DFT results

Task: estimate the rVV10 result for Sb substituting for S (site 1 of 8) in HfZr2SnS8 in P3m1 (1 in 24).
Answer: ΔE<sub>sub</sub> 2.06 eV

Q: What does PBEsol give for a La-on-K substitution (La<sub>K</sub>) in KNbO<sub>3</sub> in Pm (1 in 6) (remark: doubtful)?
A: The ΔE<sub>sub</sub> is -3.41 eV.